Calculated properties

Calculations on an O atom (bonded to 1 In and 2 Zn; 3.25 Å from the defect) at interstitial H (charge -1; as a hydroxyl; nearest metals Zn at 2.5 Å, Zn at 2.5 Å, In at 2.6 Å, Ga at 2.7 Å and Ga at 2.9 Å) in amorphous InGaZnO4 with a low mass density of 5.53 g cm⁻³ with LAK on r2SCAN geometries (remark: such values missed their lab check; a learned potential made the glass; metals trap two of the electrons, and in HSE06 such forms are almost never as stable as charge +1) yield a quadrupole coupling C_Q of ¹⁷O of 2.90 MHz.